| Compound | Space group | System | Functional | Remark | Spin density integrated over the atom's Voronoi cell [electrons] | s contribution to the site's PAW-sphere spin magnetisation [electrons] | Integrated p spin density inside the atomic PAW sphere [electrons] |
|---|---|---|---|---|---|---|---|
| diamond cubic Si | Fd-3m | vanadium (V, which isn't a vacancy) on Si's site, charge 0, spin 1/2, about D2d symmetry, nucleus: Si with 4 Si at 2.36 Å, 5.94 Å from the atom with the most spin, mean of 4 alike | hybrid DFT (HSE06) | the ground state is unsure; sensitive to the k-mesh | -0.010 | -0.001 | -0.004 |